At the r²SCAN level, hexagonal ordered AlSe0.25S0.75 [P-6m2, no. 187] (remark: doubtful: it includes the strain energy of another functional's geometry) shows a formation energy per atom of -0.97 eV atom⁻¹. At the r²SCAN level, rhombohedral ordered GeS0.5Se0.5 [R-3m, no. 166] (remark: doubtful: it includes the strain energy of another functional's geometry) shows a formation energy per atom of -0.15 eV atom⁻¹. At the PET-OMat-S (machine-learned potential) level, monoclinic PtNi3Ge4 [Pm, no. 6] shows a formation energy per atom of -0.33 eV atom⁻¹. At the DFT-LDA level, SnSrHf2O6 [Amm2] shows a formation energy per atom of -3.33 eV atom⁻¹.